Calculated properties

r²SCAN+rVV10 shifted to the HSE06 gap run on monoclinic KUBr6 (Cc) finished: principal refractive index at 589 nm (axis inclined 40° to c) = 1.93, real part of the refractive index at 589 nm with the electric field 27° off the a axis = 1.94, n_b(589 nm) = 1.95
r²SCAN+U shifted to the HSE06 gap run on tetragonal CeCrZrO6 (P42nm) finished: refractive index at 589 nm (E ⊥ c) = 3.18, index of refraction along c at a wavelength of 589 nm = 2.63
r2SCAN meta-GGA run on Y2MnGa6 (Fm-3m) finished: first-neighbor distance r(Mn–Ga) = 2.47 Å, first-neighbor distance r(Y–Ga) = 3.10 Å
r2SCAN meta-GGA run on rhombohedral LaZn3 (R-3m) finished: Im ε_inter at ħω = 3 eV = 10, Im ε_inter at ħω = 5 eV = 8.4
HSE06 hybrid DFT run on cubic CaRh3O4 (Pm-3n) finished: calculated VBM–CBM gap = 0.0 eV
r2SCAN meta-GGA run on orthorhombic SrZn4Si2 (Cmmm) finished: partial DOS of Sr 4d states at E_F per eV and Sr atom = 0.35, partial DOS of Zn 3d states at E_F per eV and Zn atom = 0.008, partial DOS of Si 3p states at E_F per eV and Si atom = 0.21
r2SCAN meta-GGA run on Au2ZrGe (P4/mmm) finished: R at λ = 450 nm = 56 %, R at λ = 550 nm = 58 %, R at λ = 633 nm = 58 %, R at λ = 650 nm = 57 %
r2SCAN meta-GGA run on monoclinic Zr2V4Ga3N3 (C2/c) finished: ρλ figure of merit along the worst transport axis = 86.9 ×10⁻¹⁶ Ω m²
HSE06 hybrid DFT run on monoclinic PbIn2I8 (C2/m) finished: calculated VBM–CBM gap = 2.6 eV
r²SCAN+U run on monoclinic AlW2MoO8 (P2/c) finished: VB1–VB2 splitting in the spin channel of the VBM = 0.00 eV
r²SCAN+rVV10 run on monoclinic CsZnInCl4 (P21/m) finished: m_h* along a = 0.60 m0, hole effective mass perpendicular to the ab plane = 7.0 m0, effective mass of holes in the b direction = 11 m0
r2SCAN meta-GGA run on orthorhombic PdGeSe (Pca21) finished: n(Pd 4d) per atom summed over filled states = 9.0, Pd 4d-band center vs. E_F (occupied states) = -3.61 eV, n(Ge 4s) per atom summed over filled states = 1.5, Ge 4s-band center vs. E_F (occupied states) = -8.20 eV, n(Ge 4p) per atom summed over filled states = 2.4, Ge 4p-band center vs. E_F (occupied states) = -3.25 eV
r²SCAN shifted to the HSE06 gap run on NaCl-type lutetium mononitride finished: absorption coefficient at 589 nm from direct transitions = 20 per μm, ideal solar cell efficiency for a 0.5 μm thick absorber with direct absorption only = 13.1 %
r2SCAN meta-GGA run on orthorhombic Mn6Rh5Pt (Immm) finished: abs(m_spin) on Mn (SOC) = 3.92 Bohr magnetons, abs(m_spin) on Pt (SOC) = 0.42 Bohr magnetons
r²SCAN+SOC run on MnRhAs (Pnma) finished: anisotropy constant K = 0.67 MJ/m³, anisotropy energy E_ani = 0.19 meV per magnetic atom, μ₀H_a = 1.7 T, hardness parameter κ = 0.95, theoretical (BH)_max = 189 kJ/m³, spin magnetization = 0.97 T
r2SCAN meta-GGA run on tetragonal TiPd5Sn (P4/mmm) finished: ρλ figure of merit along the worst transport axis = 40.0 ×10⁻¹⁶ Ω m²
r2SCAN meta-GGA run on monoclinic LaSb3Te6 (P21/m) finished: r²SCAN energy gap without spin-orbit interaction = 0.62 eV
HSE06 hybrid DFT run on C4H5N9Zn (P21/c) finished: calculated min. direct gap = 5.66 eV, calculated band gap including spin-orbit coupling = 5.62 eV
r2SCAN meta-GGA run on rhombohedral Ti3Rh4Au (R-3m) finished: n(Ti 3d) per atom summed over filled states = 2.7, Ti 3d-band center vs. E_F (occupied states) = -2.94 eV, n(Rh 4d) per atom summed over filled states = 8.3, Rh 4d-band center vs. E_F (occupied states) = -3.31 eV, n(Au 5d) per atom summed over filled states = 9.6, Au 5d-band center vs. E_F (occupied states) = -5.20 eV
r2SCAN meta-GGA run on TaNb2MoCo2 (Fmm2) finished: formation enthalpy = -0.1 eV/atom
r2SCAN meta-GGA run on PdAuBi (I4mm) finished: Im ε_inter at ħω = 0.5 eV = 32, Im ε_inter at ħω = 0.75 eV = 31, Im ε_inter at ħω = 1 eV = 29, Im ε_inter at ħω = 1.25 eV = 24, Im ε_inter at ħω = 1.5 eV = 19, Im ε_inter at ħω = 2 eV = 20
r2SCAN meta-GGA run on tetragonal Zr2Rh5ZnB2 (P4/mbm) finished: R at λ = 450 nm = 47 %, R at λ = 550 nm = 52 %, R at λ = 633 nm = 56 %, R at λ = 650 nm = 56 %
r2SCAN meta-GGA run on orthorhombic TiCoNiCu (Pmmm) finished: formation enthalpy = -0.2 eV/atom
r²SCAN+rVV10 run on monoclinic Ce4Te3S4 (C2/m) finished: net magnetization = 0.0 μ_B/atom